Calculated properties

CdAg$_{2}$GeS$_{4}$ (100) (I$\bar{4}$2m), film thickness 13.9 Å by HSE12 => electron affinity 5.0 eV
CoSr$_{3}$C$_{3}$N$_{3}$ (0001) (P6$_{3}$/m), film thickness 5.3 Å by HSE => electron affinity 1.7 eV